Relaxed structures from a DFT study of interstitial B in InAlP2 (P-4m2)

They can include metastable forms and reference structures, such as a clean host or a free molecule. Learned potentials proposed many of the starting structures, and made any amorphous part.

A periodic cell (Al12BIn12P24, charge +2, net moment 1 μB), relaxed in HSE06:
49
Lattice="-4.0164 -8.0328 -5.6938 4.0164 -8.0328 5.6938 -8.0328 4.0164 5.6938" pbc="T T T"
Al -5.904 -6.236 -2.856
P -1.943 -12.136 -1.649
P -6.033 -8.204 -1.562
P -1.972 -8.145 -1.614
P -2.015 -4.095 -1.635
In -3.965 -8.16 -0.098
In -3.955 -4.097 -0.056
In -8.112 -4.086 0.01
In -0.04 -0.09 -0.011
P -4.058 -6.154 1.448
P 0.027 -14.138 1.5
P 0.035 -10.1 1.477
P -8.028 -6.116 1.484
P -0.005 -6.103 1.471
P -8.036 -2.075 1.507
P -0.012 -2.105 1.491
P -4.055 -2.04 1.452
P -3.987 -10.355 1.663
B -3.516 -12.126 2.44
Al -2.021 -6.094 2.733
Al -2.023 -2.107 2.745
Al -1.885 -9.975 2.823
Al -10.037 -6.108 2.759
Al -6.044 -6.11 2.796
Al -10.034 -2.107 2.804
Al -6.039 -2.086 2.795
Al -6.107 -10.137 2.87
P -2.18 -12.117 3.952
P -2.11 -4.104 4.036
P -6.035 -8.107 4.097
P 2.022 -8.084 4.084
P -2.033 -8.018 4.135
P -6.007 -4.097 4.069
P -6.033 -0.086 4.084
P -6.08 -12.125 4.154
In -0.019 -4.099 5.373
In 0.03 -8.072 5.595
In -7.998 -4.082 5.62
In -8.042 -0.081 5.631
In -4.047 -0.082 5.647
In -8.03 -8.11 5.663
In -4.054 -8.108 5.666
In -4.051 -4.103 5.666
P -4.024 -6.103 7.198
P -4.018 -2.087 7.175
P 0.032 -5.859 7.363
Al -6.025 -2.093 8.448
Al -6.021 -6.085 8.491
Al -2.084 -6.08 8.565

A periodic cell (Al12BIn12P24, charge +1), relaxed in HSE06 with forces of up to 0.14 eV/Å left:
49
Lattice="-4.0164 -8.0328 -5.6938 4.0164 -8.0328 5.6938 -8.0328 4.0164 5.6938" pbc="T T T"
B -4.009 -8.023 -4.482
P -3.986 -6.233 -3.913
Al -1.929 -10.028 -2.686
Al -6.079 -6.041 -2.718
Al -1.906 -6.012 -2.701
P -1.992 -12.124 -1.555
P -1.962 -8.013 -1.457
P -6.048 -3.996 -1.515
P -2.022 -3.947 -1.52
P -6.062 -8.018 -1.437
In -3.997 -7.986 0.023
In -8.07 -4.008 0.034
In -4.036 -4.012 0.03
In -0.017 -3.768 0.017
P -0.041 -10.183 1.426
P -0.06 -5.893 1.441
P -3.952 -10.031 1.478
P -8.045 -1.984 1.546
P -8.068 -6.01 1.578
P -4.04 -6.009 1.58
P -4.013 -2.002 1.573
P 0.009 -1.778 1.79
Al -5.965 -9.992 2.706
Al -1.984 -10.063 2.819
Al -2.007 -6.019 2.829
Al -6.052 -6.028 2.868
Al -6.044 -1.991 2.86
Al -2.086 -1.979 2.983
P -5.791 -12.069 3.842
P 1.762 -8.064 3.776
P -6.033 -8.081 4.121
P -1.968 -8.05 4.104
P -6.034 -4.009 4.142
P -6.053 0.042 4.145
P -2 -4.036 4.151
In -3.993 -8.059 5.622
In -8.026 -8.28 5.69
In 0.044 -8.083 5.657
In -7.989 -4.015 5.745
In -4.023 -4.027 5.667
In 0.018 -4.028 5.676
In -4.08 0.023 5.731
P -3.997 -6.058 7.171
P 0.096 -6.069 7.168
P -4.024 -2.019 7.206
Al -6.07 -6.129 8.362
Al -1.936 -6.106 8.388
Al -6.094 -1.947 8.38
In -4.04 -4.034 10.438

A periodic cell (Al12BIn12P24, net moment 1 μB), relaxed in HSE06 with forces of up to 0.14 eV/Å left:
49
Lattice="-4.0164 -8.0328 -5.6938 4.0164 -8.0328 5.6938 -8.0328 4.0164 5.6938" pbc="T T T"
Al -5.997 -6.088 -2.952
Al -2.067 -10.007 -2.731
Al -2.059 -6.034 -2.728
P -2.04 -12.07 -1.522
P -6.087 -7.993 -1.522
P -2.098 -3.991 -1.485
P -2.068 -8.017 -1.436
In -8.203 -4.026 -0.83
In -0.02 -12.065 0
In -4.09 -8.005 0.046
In -0.014 -7.995 0.034
In -11.984 -4.052 -0.002
In -0.072 -3.998 0.043
In -8.074 -7.748 0.07
In -4.117 -4.003 0.067
B -8.333 -4.008 1.309
P 0.05 -14.09 1.513
P -4.059 -10.045 1.53
P 0.019 -10.037 1.511
P -4.068 -6.015 1.607
P -0.046 -6.007 1.591
P -4.056 -1.98 1.584
P -0.019 -1.994 1.596
P -8.025 -5.799 1.842
P -8.018 -2.221 1.839
Al -6.135 -9.971 2.697
Al -1.995 -10.012 2.752
Al 1.99 -10.059 2.858
Al -2.054 -6.03 2.89
Al 1.978 -6.024 2.862
Al -2.048 -1.993 2.884
Al -5.977 -6.04 3.024
Al -5.967 -1.975 3.017
P -6.346 -12.077 3.729
P -1.899 -12.07 3.93
P 2.031 -8.048 4.148
P -6.023 -8.13 4.183
P -2.058 -8.083 4.151
P -2.047 -4.012 4.176
P -6.062 0.087 4.221
P -6.004 -4.002 4.25
In -0.007 -8.065 5.646
In -0.031 -4.034 5.697
In -4.038 -8.324 5.751
In -4.016 -4.019 5.777
P -4.104 -6.182 7.142
P -4.119 -1.866 7.149
P -0.022 -6.065 7.2
Al -2.102 -6.137 8.383

A periodic cell (Al12BIn12P24, charge -1), relaxed in HSE06 with forces of up to 0.16 eV/Å left:
49
Lattice="-4.0164 -8.0328 -5.6938 4.0164 -8.0328 5.6938 -8.0328 4.0164 5.6938" pbc="T T T"
B -3.377 -8.006 -4.51
P -3.922 -6.247 -3.885
Al -1.926 -10.116 -2.659
Al -6.008 -5.933 -2.743
Al -1.914 -5.905 -2.68
P -1.951 -12.191 -1.485
P -6.042 -7.983 -1.511
P -1.94 -8.002 -1.507
P -6.278 -3.996 -1.434
P -2.016 -3.875 -1.441
In -4.18 -3.99 -0.068
In -8.061 -7.975 -0.011
In -3.978 -7.971 -0.033
In 0.009 -3.711 0.068
In -9.116 -4.006 0.533
P -0.023 -10.17 1.429
P -3.928 -10.012 1.438
P -0.035 -5.89 1.439
P -4.03 -5.985 1.536
P -8.057 -6.055 1.616
P -8.035 -1.96 1.585
P -4.006 -2.016 1.552
P 0.092 -1.736 1.795
Al -5.955 -10.012 2.658
Al -1.981 -10.179 2.842
Al -6.03 -6.033 2.849
Al -2.004 -6.024 2.805
Al -6.023 -1.989 2.85
Al -2.019 -1.956 2.901
P -5.786 -12.083 3.722
P 1.774 -8.069 3.797
P -1.972 -8.086 4.048
P -6.036 -8.105 4.099
P -6.019 -4.011 4.133
P -1.975 -4.025 4.113
P -6.055 0.049 4.14
In -3.986 -8.113 5.588
In 0.02 -8.095 5.637
In -3.993 -4.03 5.645
In 0.019 -4.056 5.687
In -7.999 -4.017 5.729
In -7.978 -8.322 5.763
P -3.997 -6.085 7.126
P 0.114 -6.104 7.161
P -4.023 -2.002 7.163
Al -1.936 -6.117 8.35
Al -6.053 -6.123 8.376
Al -6.073 -1.963 8.397
In -4.029 -4.023 10.48

A periodic cell (Al12BIn12P24, charge -2, net moment 1 μB), relaxed in HSE06 with forces of up to 0.12 eV/Å left:
49
Lattice="-4.0164 -8.0328 -5.6938 4.0164 -8.0328 5.6938 -8.0328 4.0164 5.6938" pbc="T T T"
Al -2.012 -10.044 -2.782
Al -6.021 -6.19 -2.841
Al -2.017 -6.062 -2.761
P -6.098 -4.238 -1.584
P -1.954 -12.053 -1.486
P -2 -3.995 -1.531
P -5.933 -8.062 -1.422
P -2.032 -8.056 -1.448
In -4.113 -3.857 -0.105
In -7.995 -8.044 0.041
In -3.965 -12.101 0.058
In -8.011 -4.042 0.059
In -0.079 -8.022 0.18
In -3.914 -8.009 0.258
P 0.089 -5.855 1.496
P -4.11 -5.789 1.469
P 0.024 -14.071 1.569
P -4.001 -10.134 1.612
P 0.005 -10.1 1.621
P -8.036 -6.047 1.62
P -3.975 -2.021 1.637
P 0.008 -1.976 1.577
P -8.045 -2.08 1.673
Al -2.016 -5.523 2.61
Al -5.991 -10.057 2.887
P -2.216 -7.706 2.941
Al -6.001 -5.992 2.907
Al 2.032 -6.006 2.886
Al -5.997 -2.066 2.905
Al -1.984 -1.956 2.926
Al -2.014 -10.194 3.027
P -5.943 0.015 4.113
P -6.005 -12.072 4.182
P -5.901 -8.035 4.174
P 1.967 -8.036 4.159
P -1.974 -3.889 4.248
P -6.072 -4.03 4.272
B -1.977 -8.706 4.466
In -0.186 -8.147 5.628
In -7.95 0.106 5.623
In -3.779 -8.194 5.682
In -7.917 -8.025 5.714
In 3.997 -8.019 5.685
In -4.018 -4.056 5.746
P -3.962 -6.107 7.226
P 0.032 -6.128 7.198
P -3.994 -2.026 7.282
Al -5.979 -6.027 8.526
Al -1.949 -6.017 8.511

A periodic cell (Al12BIn12P24, charge -3), relaxed in HSE06 with forces of up to 0.13 eV/Å left:
49
Lattice="-4.0164 -8.0328 -5.6938 4.0164 -8.0328 5.6938 -8.0328 4.0164 5.6938" pbc="T T T"
B -3.454 -8.028 -4.513
P -3.949 -6.26 -3.943
Al -6.031 -5.934 -2.786
Al -1.951 -5.945 -2.729
Al -1.93 -10.092 -2.588
P -1.962 -12.188 -1.469
P -6.08 -7.953 -1.485
P -1.884 -7.974 -1.463
P -6.279 -3.978 -1.494
P -2.09 -3.955 -1.507
In -3.974 -7.955 -0.066
In -4.183 -4.021 -0.112
In -8.093 -7.98 0.017
In 0.044 -12.344 0.062
In 0.06 -7.923 0.114
In -9.209 -4.008 0.571
P -0.02 -10.145 1.407
P -3.955 -9.979 1.425
P -0.016 -5.713 1.376
P -4.034 -5.984 1.539
P -3.964 -2.038 1.504
P -8.083 -6.051 1.646
P -8.023 -1.983 1.574
P 0.084 -1.671 2
Al -5.96 -10.033 2.7
Al -1.98 -10.139 2.81
Al -1.957 -5.988 2.757
Al -5.972 -2.046 2.806
Al -6.038 -6.044 2.855
Al -2.027 -1.945 2.948
P -5.626 -12.066 3.737
P 1.84 -8.028 3.812
P -1.961 -8.047 4.034
P -6.026 -8.104 4.113
P -6.016 -4.033 4.148
P -2 -4.026 4.141
P -6.002 -0.063 4.089
In -8.035 0.675 5.529
In -3.966 -8.111 5.598
In 0.071 -8.086 5.602
In -4.004 -4.055 5.689
In 0.008 -4.052 5.706
P -4.008 -6.109 7.17
P 0.064 -6.116 7.157
P -4.023 -2.006 7.19
Al -6.083 -6.103 8.43
Al -1.962 -6.121 8.45
Al -6.108 -1.954 8.396
In -3.932 -4.618 10.446

A periodic cell (Al12BIn12P24, charge +3), relaxed in DD-RSH-CAM with forces of up to 0.10 eV/Å left:
49
Lattice="-4.0164 -8.0328 -5.6938 4.0164 -8.0328 5.6938 -8.0328 4.0164 5.6938" pbc="T T T"
P -4.017 -6.176 -3.99
Al -6.176 -5.856 -2.892
B -4.016 -7.433 -2.502
P -5.749 -7.95 -1.743
P -2.27 -7.95 -1.739
P -2.057 -12.047 -1.601
P -1.99 -3.944 -1.592
P -6.018 -3.95 -1.544
In -8.039 -3.957 -0.03
In -3.987 -3.985 -0.039
In -8.129 -7.981 0.079
In 0.061 -8.033 0.092
In -4.031 -8.009 0.273
P 0.018 -2.095 1.436
P -0.027 -5.984 1.513
P -8.016 -5.946 1.537
P -7.952 -1.951 1.49
P -3.981 -1.981 1.503
P -4.03 -10.102 1.582
P -0.036 -10.088 1.567
P -4.03 -5.916 1.595
Al -10.07 -6.065 2.738
Al -1.966 -2.056 2.726
Al -6.049 -10.034 2.84
Al -2.007 -5.978 2.848
Al -5.97 -1.992 2.795
Al -9.886 -1.849 2.787
Al -2.036 -9.999 2.87
Al -6.045 -6.008 2.863
P -5.925 0.029 4.043
P -6.018 -12.021 4.121
P -5.996 -8.037 4.126
P -2.001 -7.982 4.105
P 1.993 -7.987 4.094
P -6.111 -3.987 4.101
P -2.044 -3.968 4.106
In -8.046 -7.888 5.541
In -4.06 -3.992 5.638
In -0.046 -3.989 5.634
In -7.967 -0.049 5.564
In -3.981 -7.967 5.666
In -0.002 -8.013 5.651
P -4.02 -5.971 7.202
P -0.058 -5.987 7.166
P -4 -2 7.196
Al -5.996 -5.97 8.499
Al -2.023 -5.966 8.492
Al -6.022 -1.993 8.479
In -4.026 -4.115 11.289

A periodic cell (Al12BIn12P24, charge +2, net moment 1 μB), relaxed in DD-RSH-CAM:
49
Lattice="-4.0164 -8.0328 -5.6938 4.0164 -8.0328 5.6938 -8.0328 4.0164 5.6938" pbc="T T T"
Al -5.903 -6.238 -2.854
P -1.942 -12.136 -1.656
P -6.033 -8.207 -1.567
P -1.972 -8.145 -1.619
P -2.017 -4.095 -1.64
In -3.966 -8.165 -0.096
In -3.959 -4.098 -0.056
In -8.111 -4.086 0.011
In -0.041 -0.09 -0.01
P 0.028 -14.137 1.506
P 0.035 -10.099 1.482
P -4.058 -6.156 1.452
P -8.028 -6.117 1.49
P -0.005 -6.103 1.476
P -8.036 -2.074 1.514
P -0.012 -2.107 1.497
P -4.055 -2.039 1.456
P -3.985 -10.354 1.668
B -3.518 -12.126 2.444
Al -2.022 -6.094 2.732
Al -2.024 -2.107 2.744
Al -1.884 -9.974 2.825
Al -10.037 -6.108 2.76
Al -6.043 -6.109 2.796
Al -10.034 -2.107 2.806
Al -6.037 -2.087 2.795
Al -6.106 -10.137 2.869
P -2.177 -12.118 3.947
P -2.113 -4.105 4.028
P -6.08 -12.125 4.148
P -6.034 -8.107 4.09
P 2.021 -8.084 4.079
P -2.033 -8.016 4.13
P -6.006 -4.097 4.062
P -6.032 -0.086 4.077
In -0.021 -4.098 5.374
In 0.03 -8.066 5.598
In -7.997 -4.082 5.619
In -8.042 -0.081 5.629
In -4.046 -0.082 5.646
In -8.03 -8.11 5.663
In -4.054 -8.109 5.665
In -4.051 -4.103 5.666
P -4.024 -6.104 7.204
P -4.019 -2.086 7.18
P 0.034 -5.859 7.368
Al -6.026 -2.093 8.449
Al -6.021 -6.085 8.493
Al -2.084 -6.08 8.564

A periodic cell (Al12BIn12P24, charge +1), relaxed in DD-RSH-CAM with forces of up to 0.12 eV/Å left:
49
Lattice="-4.0164 -8.0328 -5.6938 4.0164 -8.0328 5.6938 -8.0328 4.0164 5.6938" pbc="T T T"
B -4.009 -8.023 -4.479
P -3.986 -6.234 -3.905
Al -1.929 -10.028 -2.685
Al -6.079 -6.04 -2.716
Al -1.906 -6.011 -2.7
P -1.993 -12.125 -1.561
P -1.96 -8.013 -1.462
P -6.049 -3.994 -1.519
P -2.023 -3.946 -1.526
P -6.063 -8.019 -1.443
In -3.996 -7.984 0.022
In -8.07 -4.007 0.037
In -4.036 -4.013 0.031
In -0.017 -3.762 0.016
P -0.043 -10.188 1.429
P -0.062 -5.889 1.444
P -3.951 -10.03 1.483
P -8.068 -6.011 1.584
P -4.04 -6.009 1.587
P -8.046 -1.981 1.552
P -4.014 -2.003 1.58
P 0.008 -1.776 1.796
Al -5.964 -9.991 2.706
Al -1.983 -10.063 2.82
Al -2.007 -6.02 2.828
Al -6.053 -6.027 2.869
Al -6.045 -1.991 2.86
Al -2.086 -1.98 2.984
P -5.783 -12.069 3.833
P 1.755 -8.065 3.767
P -6.034 -8.08 4.116
P -1.965 -8.05 4.099
P -6.034 -4.008 4.136
P -2 -4.037 4.145
P -6.054 0.041 4.139
In -3.993 -8.058 5.621
In -8.027 -8.286 5.689
In 0.045 -8.085 5.659
In -7.988 -4.015 5.747
In -4.023 -4.028 5.667
In 0.019 -4.028 5.676
In -4.081 0.022 5.732
P -3.997 -6.058 7.178
P 0.097 -6.07 7.173
P -4.024 -2.02 7.213
Al -6.072 -6.13 8.361
Al -1.935 -6.107 8.388
Al -6.096 -1.947 8.379
In -4.039 -4.034 10.433

A periodic cell (Al12BIn12P24, net moment 1 μB), relaxed in DD-RSH-CAM with forces of up to 0.10 eV/Å left:
49
Lattice="-4.0164 -8.0328 -5.6938 4.0164 -8.0328 5.6938 -8.0328 4.0164 5.6938" pbc="T T T"
Al -5.996 -6.089 -2.952
Al -2.068 -10.008 -2.73
Al -2.06 -6.033 -2.726
P -2.039 -12.072 -1.529
P -6.088 -7.994 -1.528
P -2.099 -3.988 -1.49
P -2.069 -8.017 -1.442
In -8.205 -4.026 -0.834
In -0.02 -12.064 0
In -4.091 -8.005 0.046
In -0.013 -7.993 0.033
In -11.977 -4.053 0
In -0.073 -3.999 0.043
In -8.073 -7.743 0.069
In -4.117 -4.003 0.069
B -8.337 -4.008 1.313
P 0.051 -14.089 1.519
P -4.058 -10.046 1.537
P 0.02 -10.036 1.516
P -4.068 -6.016 1.613
P -0.046 -6.007 1.598
P -4.056 -1.979 1.59
P -0.019 -1.996 1.602
P -8.025 -5.797 1.848
P -8.018 -2.223 1.846
Al -6.136 -9.97 2.695
Al -1.994 -10.012 2.752
Al 1.991 -10.057 2.859
Al -2.053 -6.029 2.891
Al 1.978 -6.025 2.862
Al -2.049 -1.994 2.884
Al -5.976 -6.041 3.026
Al -5.966 -1.973 3.019
P -6.353 -12.077 3.717
P -1.895 -12.07 3.924
P -2.058 -8.082 4.145
P 2.036 -8.047 4.145
P -6.023 -8.132 4.177
P -6.002 -4.002 4.245
P -2.048 -4.012 4.171
P -6.061 0.089 4.216
In -0.006 -8.065 5.644
In -4.037 -8.329 5.75
In -0.031 -4.034 5.697
In -4.015 -4.019 5.779
P -4.107 -6.186 7.144
P -0.022 -6.066 7.206
P -4.121 -1.862 7.152
Al -2.103 -6.139 8.381

A periodic cell (Al12BIn12P24, charge -1), relaxed in DD-RSH-CAM with forces of up to 0.13 eV/Å left:
49
Lattice="-4.0164 -8.0328 -5.6938 4.0164 -8.0328 5.6938 -8.0328 4.0164 5.6938" pbc="T T T"
B -3.375 -8.005 -4.505
P -3.924 -6.248 -3.876
Al -1.924 -10.118 -2.659
Al -6.009 -5.928 -2.739
Al -1.913 -5.903 -2.679
P -1.951 -12.193 -1.491
P -6.041 -7.981 -1.518
P -1.937 -8.001 -1.515
P -6.296 -3.994 -1.427
P -2.019 -3.872 -1.445
In -4.186 -3.991 -0.07
In -8.062 -7.975 -0.013
In -3.976 -7.968 -0.035
In 0.008 -3.706 0.067
In -9.109 -4.005 0.529
P -0.026 -10.174 1.433
P -3.925 -10.01 1.443
P -0.037 -5.887 1.44
P -4.029 -5.984 1.54
P -8.054 -6.056 1.621
P -8.033 -1.959 1.59
P -4.005 -2.02 1.558
P 0.092 -1.733 1.801
Al -5.953 -10.011 2.657
Al -1.981 -10.182 2.846
Al -2.003 -6.025 2.805
Al -6.028 -6.032 2.851
Al -6.022 -1.989 2.851
Al -2.018 -1.957 2.901
P -5.779 -12.084 3.714
P 1.769 -8.069 3.79
P -1.968 -8.087 4.041
P -6.038 -8.104 4.093
P -6.019 -4.01 4.128
P -1.974 -4.025 4.106
P -6.057 0.049 4.135
In -3.985 -8.114 5.585
In 0.021 -8.098 5.639
In -3.992 -4.03 5.646
In 0.018 -4.056 5.688
In -7.999 -4.018 5.731
In -7.979 -8.326 5.763
P -3.997 -6.087 7.131
P 0.116 -6.104 7.167
P -4.023 -2.001 7.169
Al -1.935 -6.118 8.349
Al -6.054 -6.123 8.374
Al -6.074 -1.964 8.396
In -4.027 -4.023 10.478

A periodic cell (Al12BIn12P24, charge -2, net moment 1 μB), relaxed in DD-RSH-CAM:
49
Lattice="-4.0164 -8.0328 -5.6938 4.0164 -8.0328 5.6938 -8.0328 4.0164 5.6938" pbc="T T T"
Al -2.013 -10.045 -2.783
Al -6.02 -6.195 -2.841
Al -2.017 -6.062 -2.76
P -6.1 -4.243 -1.592
P -1.952 -12.052 -1.491
P -2.035 -8.058 -1.455
P -2 -3.996 -1.535
P -5.927 -8.062 -1.422
In -4.117 -3.85 -0.108
In -7.994 -8.043 0.041
In -3.963 -12.103 0.058
In -8.01 -4.04 0.06
In -0.084 -8.022 0.182
In -3.911 -8.007 0.262
P 0.089 -5.854 1.503
P -4.111 -5.784 1.475
P 0.024 -14.07 1.575
P -4.003 -10.136 1.617
P 0.005 -10.101 1.627
P -8.036 -6.046 1.625
P -3.974 -2.017 1.644
P 0.006 -1.976 1.582
P -8.046 -2.075 1.678
Al -2.016 -5.524 2.612
Al -5.992 -10.057 2.887
P -2.217 -7.709 2.935
Al -6.001 -5.99 2.908
Al 2.033 -6.004 2.886
Al -5.997 -2.066 2.906
Al -1.983 -1.955 2.929
Al -2.015 -10.201 3.023
P -5.941 0.015 4.105
P -6.005 -12.072 4.177
P -5.899 -8.033 4.166
P 1.966 -8.035 4.153
P -1.974 -3.888 4.244
P -6.077 -4.03 4.269
B -1.977 -8.712 4.461
In -0.184 -8.147 5.626
In -7.948 0.107 5.622
In -3.779 -8.191 5.681
In -7.914 -8.026 5.713
In 3.997 -8.019 5.685
In -4.02 -4.056 5.746
P -3.962 -6.109 7.231
P 0.032 -6.131 7.203
P -3.994 -2.027 7.287
Al -5.978 -6.028 8.527
Al -1.948 -6.016 8.511

A periodic cell (Al12BIn12P24, charge -3), relaxed in DD-RSH-CAM with forces of up to 0.10 eV/Å left:
49
Lattice="-4.0164 -8.0328 -5.6938 4.0164 -8.0328 5.6938 -8.0328 4.0164 5.6938" pbc="T T T"
B -3.457 -8.023 -4.507
P -3.95 -6.257 -3.933
Al -6.035 -5.93 -2.783
Al -1.947 -5.941 -2.728
Al -1.929 -10.093 -2.589
P -1.963 -12.189 -1.476
P -6.082 -7.952 -1.493
P -1.881 -7.973 -1.472
P -6.298 -3.975 -1.491
P -2.092 -3.953 -1.508
In -3.973 -7.952 -0.07
In -4.19 -4.022 -0.113
In 0.043 -12.347 0.061
In 0.06 -7.925 0.115
In -9.202 -4.006 0.568
P -0.024 -10.149 1.412
P -3.955 -9.976 1.427
P -0.016 -5.709 1.379
P -4.034 -5.984 1.544
P -3.963 -2.041 1.509
P -8.018 -1.982 1.579
P -8.081 -6.051 1.65
P 0.083 -1.666 2.002
Al -5.959 -10.032 2.698
Al -1.983 -10.139 2.811
Al -1.957 -5.987 2.756
Al -5.969 -2.048 2.807
Al -6.037 -6.045 2.856
Al -2.027 -1.945 2.947
P -5.612 -12.066 3.729
P 1.839 -8.029 3.806
P -1.957 -8.046 4.027
P -6.026 -8.106 4.107
P -6.016 -4.035 4.142
P -1.998 -4.026 4.134
P -6.008 -0.066 4.086
In -8.037 0.664 5.541
In -3.964 -8.112 5.595
In 0.073 -8.088 5.604
In -4.003 -4.056 5.689
In 0.007 -4.052 5.707
In -4.078 0.052 5.709
P -4.009 -6.111 7.175
P 0.061 -6.117 7.165
P -4.022 -2.007 7.195
Al -6.084 -6.104 8.429
Al -6.107 -1.954 8.395
Al -1.965 -6.123 8.452
In -3.926 -4.612 10.438

A periodic cell (Al12BIn12P24, charge +1), relaxed in HSE06 with forces of up to 0.14 eV/Å left:
49
Lattice="-4.0164 -8.0328 -5.6938 4.0164 -8.0328 5.6938 -8.0328 4.0164 5.6938" pbc="T T T"
Al -5.952 -6.106 -2.999
Al -2.086 -10.011 -2.711
Al -2.063 -6.041 -2.718
P -2 -12.069 -1.543
P -6.053 -7.991 -1.549
P -2.032 -3.996 -1.515
P -2.046 -8.018 -1.437
In -8.057 -4.034 -0.95
In -4.08 -8.009 0.038
In -8.05 -7.785 0.017
In -4.053 -4.008 0.034
In -0.019 -4.012 0.03
B -8.026 -4.006 1.212
P 0.096 -14.102 1.474
P -4.024 -10.052 1.512
P 0.064 -10.031 1.478
P -4.029 -1.984 1.546
P -4.052 -6.01 1.578
P -0.023 -6.008 1.58
P 0.003 -2.002 1.573
P -8.024 -5.794 1.79
P -8.002 -2.217 1.781
Al -6.094 -9.98 2.687
Al -1.949 -9.992 2.706
Al -2.036 -6.028 2.868
Al -2.028 -1.991 2.86
Al -5.946 -6.011 3.008
Al -5.922 -1.996 2.993
P -6.271 -12.081 3.776
P -1.775 -12.069 3.842
P -6.009 -8.108 4.139
P -2.017 -8.081 4.121
P 2.049 -8.05 4.104
P -2.017 -4.008 4.142
P -5.978 -3.996 4.237
P -6.038 0.07 4.173
In 0.023 -8.059 5.622
In -4.01 -8.28 5.69
In -8.014 -8.045 5.676
In -8.013 -3.97 5.716
In -3.973 -4.015 5.745
In -0.006 -4.027 5.667
In -7.989 3.966 5.657
P -4.057 -6.167 7.12
P -4.077 -1.877 7.135
P 0.019 -6.058 7.171
Al -2.054 -6.129 8.363
Al -6 -6.047 8.513
Al -6.024 -2.003 8.522

A periodic cell (Al12BIn12P24, charge +1), relaxed in DD-RSH-CAM with forces of up to 0.12 eV/Å left:
49
Lattice="-4.0164 -8.0328 -5.6938 4.0164 -8.0328 5.6938 -8.0328 4.0164 5.6938" pbc="T T T"
Al -5.951 -6.107 -2.999
Al -2.086 -10.012 -2.71
Al -2.063 -6.04 -2.716
P -6.054 -7.991 -1.555
P -1.999 -12.07 -1.549
P -2.033 -3.994 -1.519
P -2.046 -8.019 -1.443
In -8.056 -4.034 -0.954
In -4.081 -8.01 0.038
In -8.05 -7.779 0.016
In -4.053 -4.007 0.037
In -0.02 -4.013 0.031
B -8.026 -4.006 1.214
P 0.097 -14.102 1.48
P -4.024 -10.053 1.519
P 0.066 -10.03 1.482
P -4.052 -6.011 1.584
P -0.024 -6.009 1.587
P -4.029 -1.981 1.552
P 0.002 -2.003 1.58
P -8.025 -5.793 1.796
P -8.002 -2.218 1.788
Al -6.096 -9.98 2.685
Al -1.947 -9.991 2.706
Al -2.036 -6.027 2.869
Al -2.029 -1.991 2.86
Al -5.946 -6.012 3.009
Al -5.922 -1.995 2.994
P -6.278 -12.081 3.767
P -1.767 -12.069 3.833
P -6.009 -8.109 4.132
P -2.017 -8.08 4.116
P 2.051 -8.05 4.099
P -2.018 -4.008 4.136
P -5.976 -3.996 4.231
P -6.039 0.071 4.168
In 0.024 -8.058 5.621
In -4.011 -8.286 5.689
In -8.014 -8.045 5.676
In -8.012 -3.968 5.715
In -3.972 -4.015 5.747
In -0.006 -4.028 5.667
In -7.988 3.964 5.659
P -4.059 -6.171 7.123
P -4.078 -1.873 7.138
P 0.019 -6.059 7.178
Al -2.055 -6.13 8.361
Al -5.999 -6.047 8.514
Al -6.023 -2.003 8.522

A periodic cell (Al12BIn12P24, charge +2, atomic moments summing to 0.5 μB), relaxed in r2SCAN with forces of up to 0.14 eV/Å left:
49
Lattice="-4.0164 -8.0328 -5.6938 4.0164 -8.0328 5.6938 -8.0328 4.0164 5.6938" pbc="T T T"
P -3.948 -6.202 -3.949
Al -6.078 -5.916 -2.814
B -3.943 -7.533 -2.439
P -5.715 -8.014 -1.657
P -2.177 -8.017 -1.651
P -1.956 -12.086 -1.496
P -5.952 -3.997 -1.468
P -1.924 -3.986 -1.509
In -3.979 -12.055 0.022
In -3.923 -4.028 0.043
In -7.932 -7.996 0.077
In 0.032 -8.015 0.089
In -7.972 -4.011 0.058
In -3.952 -8.038 0.317
P 0.092 -2.087 1.536
P 0.032 -10.051 1.616
P -7.946 -6.005 1.613
P 0.049 -6.015 1.599
P -7.901 -1.994 1.574
P -3.927 -2.021 1.584
P -3.957 -10.118 1.656
P -3.966 -5.967 1.673
Al -9.983 -6.11 2.836
Al -1.904 -2.085 2.816
Al -5.981 -10.065 2.92
Al -1.952 -10.039 2.939
Al -1.933 -6.013 2.924
Al -5.916 -2.025 2.889
Al -9.845 -1.904 2.874
Al -5.986 -6.036 2.952
P -5.943 -12.071 4.188
P -5.957 -8.067 4.221
P -1.934 -8.024 4.186
P 2.07 -8.024 4.171
P -6.027 -4.018 4.2
P -1.971 -4.011 4.193
P -5.871 -0.014 4.161
In 0.073 -8.053 5.729
In -7.973 -7.977 5.728
In -3.925 -8.007 5.742
In -3.985 -4.022 5.737
In -7.908 -0.055 5.681
In -7.964 3.924 5.684
P 0.025 -6.027 7.249
P -3.96 -6.015 7.29
P -3.932 -2.003 7.27
Al -5.95 -6.006 8.579
Al -1.95 -6.029 8.572
Al -5.952 -2.017 8.562
